Calculated properties

Ba6MoWO12 [R-3] by GGA-PBEsol → elastic Debye temperature 253.2 K
LiAlSnPbO6 [R3] by SevenNet-l3i5 (machine-learned potential) → elastic Debye temperature 458.8 K
CsRbNa2S2 [P4mm] by SG4 → elastic Debye temperature 206.2 K
YGaN2 [P-4m2] by GGA-PBEsol → elastic Debye temperature 340.6 K
La6As2SbBi3 [C2/m] by GGA-PBEsol → elastic Debye temperature 216.2 K
Al6P5As [Pmm2] by PET-OMAD-S (machine-learned potential) → elastic Debye temperature 480.1 K
Y2BiSbTe6 [Pm] by GGA-PBEsol → elastic Debye temperature 172.4 K
LuMgPO [R-3m] by GGA-PBEsol → elastic Debye temperature 382.2 K
La2ZnSi [Pmc21] by GGA-PBEsol → elastic Debye temperature 226.0 K
TiRh5 [Cmmm] by HISS → elastic Debye temperature 507.4 K
Ni2InSb [P-6m2] by GGA-PBEsol → elastic Debye temperature 307.0 K
GaAlSe3 [R3c] by r²SCAN → elastic Debye temperature 305.1 K
Ta2Cu [P21/m] by GGA-PBEsol → elastic Debye temperature 251.6 K
Al2BAs3 [I-4m2] by r²SCAN → elastic Debye temperature 454.5 K
Mg2CdPt3Zn2 [Immm] by GGA-PBEsol → elastic Debye temperature 295.6 K
La3ScSe4O4 [C2] by GGA-PBEsol → elastic Debye temperature 306.1 K
AlGa3Se6 [P1] by B3LYP → elastic Debye temperature 234.7 K
MgZr3 [Cmcm] by r²SCAN → elastic Debye temperature 258.8 K
BeZnS2 [P-4m2] by PBEsol+D3(BJ) → elastic Debye temperature 477.2 K
CsCuF5 [Immm] by GGA-PBEsol → elastic Debye temperature 223.0 K
Ba2Te2SeS [P1] by GGA-PBEsol → elastic Debye temperature 128.7 K
Li2NbSbO6 [R-3] by GGA-PBEsol → elastic Debye temperature 664.0 K
BaMgO2 [P4/mmm] by GGA-PBEsol → elastic Debye temperature 413.8 K
Sc2InAl3N6 [P-3m1] by GAM → elastic Debye temperature 731.4 K